N on Si's site near the interface of pseudomorphic Si0.75Ge0.25 on Si(001), 0.3 Å deep in Si₀.₇₅Ge₀.₂₅, measured from interface 1 / TASK (remark: one site in one model; the same calculation in HSE06 missed its lab check) / E(0/-1) − EV, with EV of Si₀.₇₅Ge₀.₂₅ 0.47 eV
H-Ge(111) surface with each top Ge atom singly terminated, etch step (*Ge)2Ge(OH)2 + H2O(g) + H2O(g) → (*Ge)Ge(OH)3 + *GeH + H2O(g) (H2O breaking the Ge-Ge back bond, with a second H2O as the proton's relay; once the site has reacted with 1 H2O), supercell cross-section 1.25 nm² / rev-vdW-DF2//r2SCAN+rVV10 (remark: r2SCAN+rVV10 missed its lab check on barriers) / Ea (from the adsorbed state) 1.82 eV / ΔE‡ measured from the separated reactants 0.86 eV / transition-state energy relative to the adsorbed products 0.88 eV
hydroxylated α-Al₂O₃(0001) with 15.3 bridging OH per nm², reaction O-AlMe(OiPr)* + N2O → O-Al(OMe)(OiPr)* + N2 (oxidant's insertion; following O-H* + AlMe2(OiPr) → O-AlMe(OiPr)* + CH4; the grafted Al is bonded to one O and one OH of the surface), slab area 1.37 nm² per cell / RPBE//r2SCAN+rVV10 (remark: not checked against measurements) / activation energy Ea measured from the adsorbed state 1.67 eV / E(TS) − E(separated reactants) 1.77 eV / transition-state energy relative to the adsorbed products 4.44 eV / overall ΔE‡ including the desorption step (greatest rise from any state to any that follows it) 1.77 eV
initially adsorbate-free monoclinic ZrO₂(001) (restructured, HBr uptake of 5.6 molecules nm⁻²), 1.07 nm^2 surface supercell / HSE06//r2SCAN+rVV10 (remark: a rebuilt layer, which a real surface needn't reach) / highest occupied state of the slab's upper half relative to the vacuum level -7.71 eV / lowest unoccupied state in the upper half of the slab, referenced to the vacuum level -3.48 eV
Ti₂AlN (P6₃/mmc), Fᵢ, at 1 bar F₂, assuming no compound formation / r2SCAN+rVV10 on rescaled r2SCAN geometries (remark: not checked against measurements; beyond the dilute limit, so only a formal value) / common logarithm of the equilibrium F-to-host atom ratio in solid solution at 100 °C 32.5 / common logarithm of the equilibrium F-to-host atom ratio in solid solution at 400 °C 16.0 / common logarithm of the equilibrium F-to-host atom ratio in solid solution at 800 °C 8.4
Al₃Y (P6₃/mmc), Oᵢ-V_Y complex / RPBE (remark: not checked against measurements) / E_f − E_f,min for O sites, Al-rich limit bounded by zero native defect formation energy 0.08 eV / E_f − E_f,min for O sites, Y-rich limit bounded by zero native defect formation energy 3.15 eV / formation energy relative to the most stable O site, at the midpoint of the chemical potential range 1.62 eV
TaN (P-6m2), Cl trapped at a vacancy of Ta, Cl next to 6 N and 7 Ta, including the vacancy's formation, Cl taken from HCl with release of H2, removed Ta referred to the pure element / RPBE on rescaled r2SCAN geometries (remark: not checked against measurements) / solution energy without ZPE correction 7.65 eV / dissolution energy with r2SCAN zero-point correction 7.66 eV
orthorhombic Hf0.5Zr0.5O2 between TiN(111) electrodes with 5.6 more O per nm², added O atom (bonded to 1 Hf at 2.04 Å and 3 Ti at 2.13 to 2.15 Å; 1.2 Å outside the electrode's outer plane that the polarization points towards) at interstitial O (1.2 Å outside the electrode's outer plane that the polarization points towards) in a stack / LAK ΔSCF on r2SCAN geometries (remark: atoms' shifts narrowly missed their lab check; one small model of the interface; the oxide has a head-to-head domain wall; includes a wider rearrangement of the stack; atoms move off their sites; the oxide's binding energies are probably too high) / O 1s CEBE (zero at EF, scale calibrated to one measured line) 531.41 eV
gaseous CBr2I, name: dibromoiodomethyl radical / binary-encounter-Bethe (BEB) theory on G0W0 levels//ωB97X-D3(BJ) (remark: not checked against measurements) / peak position of the electron-impact ionization cross section 60 eV
amorphous mixed oxide of indium, gallium and zinc in the atomic proportions 2:3:1, O atom (bonded to 1 In and 2 Ga; to 2 In and 2 Ga without the defect; 2.67 Å from the defect) at interstitial H (charge +1; as a hydroxyl; nearest metals Ga at 2.5 Å, In at 2.6 Å, Zn at 2.7 Å, In at 2.8 Å and Ga at 2.8 Å) / r2SCAN (remark: not checked against measurements; a learned potential made the glass; without the cell's charged background, about 0.2 eV higher per unit of positive charge; with the core hole its sign may differ) / O 1s BE shift (initial state only) vs. mean O BE of the defect-free film 0.24 eV / initial-state chemical shift of the O 1s XPS binding energy from the same atom's defect-free value -0.35 eV
clean silicon (001) 2×1 surface with SB steps of the rebonded type, reaction NH3(g) → NH2* + H* (dissociative adsorption) at the two atoms of the upper terrace's last dimer (bare Si and bare Si), periodic surface cell, 4.73 nm² / r2SCAN+rVV10 (remark: this method missed its lab check on barriers; the steps were kept buckled, though a level form with spins is lower in some methods) / Ea from the adsorbed state 1.09 eV / apparent barrier referenced to separated reactants -0.51 eV / reverse barrier height Eb,rev 1.71 eV
gaseous Nb(NtBu)(OH), name: (tert-butylimido)(hydroxo)niobium / binary-encounter-Bethe (BEB) theory on G0W0 levels//ωB97X-D3(BJ) (remark: not checked against measurements; a ground state's spin is unsure) / maximum total EI cross section 22.7 Å² / peak position of the electron-impact ionization cross section 71 eV
bond cleavage in BH₃* to yield BH₂* and H* on Mo(110) with an acetylacetonate adlayer of 2.3 ligands nm⁻², 1.75 nm² cell, acac: acetylacetonate / RPBE//rev-vdW-DF2 (remark: the layer has a lower arrangement that the search missed; the barrier may be too high, as the path starts above the reactants' lowest state; the clean surface's cell may differ in width) / transition-state destabilisation relative to the clean surface, both energies referenced to the gas (positive = less stable) 0.33 eV
loss of one H atom from adsorbed CH₃NH to the Al/Ru-terminated RuAl(110) surface, leaving CH₃N* and H* / RPBE//rev-vdW-DF2 / forward barrier Ea,fwd, referenced to the adsorbed reactant 0.80 eV
O vacancy with added N near the amorphous Al₂O₃/amorphous InGaZnO₄ interface, a-InGaZnO₄ side of interface 2, d = 6.6 Å / HSE06 (remark: one site in one model; a lower structure may be missing; the defect moves or rebonds away from this site; includes a wider rearrangement of the stack; an unsure charge correction; not checked against measurements) / N binding energy with EF at the valence band edge of a-InGaZnO₄ (free-atom reference, positive = bound) 9.19 eV / energy released on binding a free N atom, with the Fermi level at mid-gap of amorphous InGaZnO₄ 5.25 eV
amorphous mixed oxide of indium, gallium and zinc in the atomic proportions 1:3:6, O atom (bonded to 2 Ga and 1 Zn at 1.84 to 1.95 Å) (the higher in coupling of 2 such), no defects, quench #8 / HSE06 on r2SCAN geometries (remark: such values missed their lab check; a learned potential made the glass) / nuclear quadrupole coupling constant C_Q of ¹⁷O 4.90 MHz
Hf adatom on Au(111) / transition-state theory on r2SCAN+rVV10 (remark: this method missed its lab check on barriers; the adatom is metastable, as it's lower once it enters or rearranges the surface; only a scale, as the barrier is under 3 kT) / adatom hop rate per path along the easy diffusion direction at 100 °C 2e+11 s⁻¹ / adatom hop rate per path along the easy diffusion direction at 250 °C 4.3e+11 s⁻¹ / adatom hop rate per path along the easy diffusion direction at 400 °C 6.5e+11 s⁻¹
F at a subsurface interstitial site of the Al/Rh-terminated RhAl(110) surface, F coverage 10.6 atoms/nm² (8 per cell), most weakly bound atom at its most stable site 2.15–4.3 Å below the surface, the rest staying adsorbed / rev-vdW-DF2 (remark: the layer reconstructs the surface, and other reconstructions may be lower; metastable, as a structure with a displaced host atom lies over 1 eV lower) / perpendicular height of fluorine measured from the outermost atoms of the clean surface -2.54 Å / F–Al NN distance 1.75 Å / nearest-neighbor F–F distance between this atom and the rest of the layer 4.97 Å / Bader charge on F -0.89 e
pre-reaction complex of the gas-phase protolysis ZrCl₄ + (CH₃)₃CNH₂ → Zr((CH₃)₃CNH)Cl₃ + HCl, spin singlet / ωB97X-D3(BJ) / d(Zr–Cl) for the bond broken by the reaction 2.36 Å / Mayer bond order (MBO) of the Zr–Cl bond cleaved during the reaction 1.01 / d(H–N) for the bond broken by the reaction 1.02 Å / Mayer bond order (MBO) of the H–N bond cleaved during the reaction 0.95 / Zr-N internuclear distance for the bond formed in going from reactants to products 2.44 Å / MBO(Zr–N) for the bond formed during the reaction 0.35
InGaZnO₄ quenched into the amorphous state at 270 K ps⁻¹, O atom (bonded to 3 In and 1 Zn; 3.08 Å from the defect) at an O vacancy with one H 4.0 Å away (charge +1; as H on metal; the missing O was bonded to 1 In and 2 Zn; the metals nearest to the vacant site are Zn at 1.8 Å, In at 2.2 Å, Zn at 2.3 Å, In at 2.8 Å and Ga at 3.1 Å) / r2SCAN (remark: not checked against measurements; a learned potential made the glass; includes a lasting rearrangement of the glass; without the cell's charged background, about 0.2 eV higher per unit of positive charge; with the core hole its sign may differ) / O 1s BE shift (initial state only) vs. mean O BE of the defect-free film 0.57 eV / initial-state chemical shift of the O 1s XPS binding energy from the same atom's defect-free value 0.35 eV
amorphous mixed oxide of indium, gallium and zinc in the atomic proportions 4:1:1, O atom (bonded to 3 In at 2.06 to 2.10 Å), no defects, quench #6 / r2SCAN (remark: such values missed their lab check; a learned potential made the glass) / nuclear quadrupole coupling constant C_Q of ¹⁷O 4.90 MHz / asymmetry parameter of the nuclear quadrupole interaction 0.27
zinc-blende indium monophosphide (F-43m), Os_In, charge +1, atom: P with 1 Os at 2.27 Å and 3 In at 2.64 Å, 2.3 Å from the defect / HSE06 ΔSCF on r2SCAN geometries (remark: such values missed their lab check, which had only other elements; one k-point can split like atoms by about 0.3 eV) / P 2p core-level shift (CLS) referenced to the ideal bulk crystal 0.68 eV
splitting of adsorbed MoCl₅ into adsorbed MoCl₄ and one Cl adatom on the Si-terminated (112) face of tetragonal MoSi₂ precovered with chlorine at an areal density of 4.8 atoms/nm², cell cross-section 1.24 nm^2 / rev-vdW-DF2 (remark: this method missed its lab check on clean surfaces' barriers; the surface itself rearranges; the layer rearranges into a higher form than its reference, and a lower one may exist) / transition-state energy relative to the gas-phase reactant -0.74 eV / transition-state destabilisation relative to the clean surface, both energies referenced to the gas (positive = less stable) 2.66 eV
indium gallium oxide (amorphous, 1 In per 2 Ga), Ga atom (bonded to 6 O at 1.89 to 2.25 Å), no defects, quench #3 / r2SCAN (remark: such values missed their lab check; a learned potential made the glass) / nuclear quadrupole coupling constant C_Q of ⁷¹Ga 18.2 MHz / asymmetry parameter of the nuclear quadrupole interaction 0.22